crystal & symmetry & case & theory & remark & result \\
\hline
Pd$_{2}$Nb$_{3}$ & I4/mmm & - & DFT (PBEsol) & - & theoretical band gap 0.0 eV \\
Y6In2C & Fm-3m & (111) surface, 22.4 Å film & r2SCAN+D3(BJ)-ATM+SOC & - & density of states within about 0.2 eV of the Fermi level 0.712 states/eV per atom \\
MgNi4Ga3 & R-3m & - & DFT (PBEsol) & without LO-TO splitting & highest zone-center phonon 325 cm-1 \\
Cr & Im$\bar{3}$m & substitutional Sb, 1 in 32 & HSE06 hybrid DFT & - & substitution energy 0.9 eV \\